Computed values

compound & case & functional & remark & Bader charge on Ar [e] & displacement of the most displaced atom of the amorphous host [Å] & strain energy stored in the glass [eV] \\
\hline
GeSe glass & one Ar atom, at rest in the deepest energy well of a single cell, centered 2.75 Å from the closest atom of the undisturbed matrix, with a closest contact of 3.24 Å between Ar and Ge & r2SCAN+rVV10 & a learned potential made the glass & -0.05 & 0.69 & 0.20 \\
silicon-rich amorphous SiN:H network in which H makes up 13% of the atoms (Si$_{52}$N$_{56}$H$_{16}$ cell) & one Ar atom, at rest in the deepest energy well of a single cell, centered 2.57 Å from the closest atom of the undisturbed matrix, with a closest contact of 2.66 Å between Ar and H & r2SCAN+rVV10 & the glass is a bond-switching model & -0.02 & 0.10 & 0.01 \\
amorphous As2Se3 & one Ar atom, at one cell's bottleneck, centred 2.15 Å from the nearest atom of the undisturbed glass, closest contact Ar to Se 3.10 Å, at the transition state & r2SCAN+rVV10 & a learned potential made the glass; one of the path's saddles is unconfirmed, so the barrier may be too low; a lower path may be missing; the top is approximate, as no saddle converged & -0.05 & 1.26 & 0.77 \\